Computed values

FeNb4Se8 (No. 194) by HSE06 => computed bandgap energy 0.0 eV [measured: band gap 0 eV (metallic, no gap)]
γ′-V2O5 (Pnma) by r2SCAN => energy offset between the first and second valence bands 0.00 eV
K2HfF6 (No. 15) by r2SCAN => nearest-neighbour Hf–F distance 2.04 Å, nearest-neighbour K–F distance 2.68 Å
CuAlSeS (No. 9) by r2SCAN => second-order elastic constant C46 0.3 GPa
Li4AlAsO6 (No. 5) by r2SCAN => energy offset between the first and second valence bands 0.17 eV
K3NS2O6·H2O (No. 2) by r2SCAN => me* 0.55 mₑ
C6H11NO4 (No. 5) by r2SCAN+SOC => spin-orbit-induced spin splitting in the valence band 0.00 meV, CB spin splitting 0.00 meV
Cu4Au3Ga (No. 71) by r2SCAN => average interband contribution to Im(ε) in the 800–2500 nm range 53
PdCuAg14 (Amm2) by r2SCAN => mean atomic volume 17 Å^3/atom
CsGdTe2 (No. 166) by r2SCAN+rVV10 => convex hull distance ΔE_hull 0.0 meV per atom, E_coh 4.16 eV atom⁻¹, mass per unit volume 5.73 g/cm³, heat of formation with spin-orbit effects included -1.640 eV atom⁻¹
CsAu3Si (No. 12) by r2SCAN => imaginary dielectric function ε2 (interband only) at 0.5 eV 17, imaginary dielectric function ε2 (interband only) at 0.75 eV 10, imaginary dielectric function ε2 (interband only) at 1 eV 9.5, imaginary dielectric function ε2 (interband only) at 1.25 eV 15, imaginary dielectric function ε2 (interband only) at 1.5 eV 12, imaginary dielectric function ε2 (interband only) at 2 eV 8.2
SrCaPdSi3 (Fmmm) by r2SCAN => density of states at the Fermi level 0.33 per eV per atom
Cs2S2O7 (No. 15) by r2SCAN shifted to the HSE06 gap => optical absorption edge at 1 μm⁻¹ (direct transitions only) 8.25 eV, computed onset–gap separation (E_onset − E_gap) 1.13 eV, optical absorption edge at 10 μm⁻¹ (direct transitions only) 8.86 eV, optical absorption coefficient for vertical transitions at a wavelength of 589 nm 0.00 per μm, limiting efficiency of a 0.5-micrometre-thick solar cell based on the direct absorption spectrum 0.0 %
Sr3Ni2P3 (No. 63) by r2SCAN => formation enthalpy -0.9 eV atom⁻¹
orthorhombic LaTiO3 (No. 62) by r2SCAN+U => La 5d orbital occupancy per atom 1.2, mean energy of the filled lanthanum 5d states measured from the valence band edge -5.36 eV, La 4f orbital occupancy per atom 0.2, mean energy of the filled lanthanum 4f states measured from the valence band edge -4.20 eV, Ti 3d orbital occupancy per atom 2.1, mean energy of the filled titanium 3d states measured from the valence band edge -3.61 eV
Y2Cu4InGe3 (No. 115) by r2SCAN => average interband contribution to Im(ε) in the 800–2500 nm range 27